Calculated properties

Crystal	Symmetry	Case	Functional	Remark	Time of the highest potential energy [fs]	Distance of the struck atom from its site (at the highest potential energy) [Å]	Closest Ga-Ga approach in the cell [Å]	Closest Ga-Sb approach in the cell [Å]	Closest Sb-Sb approach in the cell [Å]
GaSb	F-43m, cubic	primary knock-on gallium atom, single 15.7 eV recoil along [-1 -0.72 0.65] in a 144-atom cell at 0 K, 4-fold Sb coordination, launched 11° from the vector to a bonded neighbour, initial line of flight passing 0.5 Å from the Sb atom 2.6 Å ahead	r2SCAN molecular dynamics	the pseudopotentials are a few % off in the closest collision	236.8	2.13	2.13	1.74	2.52